{"compound": "clean Ru(0001) surface", "system": "C atom (in C8H20N2Si; bonded to 3 H and C; C-C 1.53 Å; one of 3 alike) of reacted SiH2(NHtBu)2 (split into C8H21N2Si (on Ru) and H (on Ru)), areal coverage of 0.63 per square nanometer", "method": "r2SCAN ΔSCF on r2SCAN+rVV10 geometries", "remark": "not checked against measurements; other products may be lower", "initial-state part of the C 1s shift (relative to C bonded to 3 H and C in gaseous SiH2(NHtBu)2, after adding the adsorbate-free surface's work function) [eV]": 1.16}
{"compound": "bare TiN(100) surface", "system": "C atom (bonded to 3 H and C; one of 4 alike) of intact adsorbed SiH3(NiPr2), areal coverage of 0.86 per square nanometer", "method": "r2SCAN ΔSCF on r2SCAN+rVV10 geometries", "remark": "not checked against measurements", "initial-state part of the C 1s shift (relative to C bonded to 3 H and C in gaseous SiH3(NiPr2), after adding the adsorbate-free surface's work function) [eV]": -0.02}
{"compound": "hydroxylated α-Al2O3(0001) surface with 15.3 bridging OH groups per nm²", "system": "C atom (in a molecule with no bond to the surface; bonded to 2 O and C) of intact adsorbed acetic acid, areal coverage of 0.73 per square nanometer", "method": "r2SCAN ΔSCF on r2SCAN+rVV10 geometries", "remark": "not checked against measurements", "initial-state part of the C 1s shift (relative to C bonded to 2 O and C in gaseous AcOH) [eV]": -0.37}
{"compound": "Si(111), with one H on each top Si atom", "system": "C atom (in C5H3F6O2; bonded to 3 F and C; one of 2 alike) of reacted hexafluoroacetylacetone (enol) (turned into C5H3F6O2 (with H from the slab, on Si)), coverage 0.87 per nm²", "method": "r2SCAN ΔSCF on r2SCAN+rVV10 geometries", "remark": "not checked against measurements; other products may be lower", "initial-state part of the C 1s shift (relative to C bonded to 3 F and C in gaseous Hhfac, 1.34, 1.34, 1.34 and 1.52 Å from its heavy neighbours) [eV]": -0.99}